formula & system & method & remark & vertical emission energy if radiative (hole capture at charge +1) [eV] & vertical photoionization energy (hole release from charge +2) [eV] \\
\hline
monoclinic HfO$_2$ & ($\mathrm{V_{O}}$–$\mathrm{C_{O}}$) defect complex, O sites with 4 Hf ligands, mean bond length 2.20 Å, and 3 Hf ligands, mean bond length 2.08 Å, net spin moment 0 μB when the charge is +2 and 1 μB when it is +1, metastable geometry at charge +1 & HISS & it has rearranged away from the named sites; one charge is never the lowest (negative U); the host also self-traps holes; such values missed their lab check & 3.61 & 6.37 \\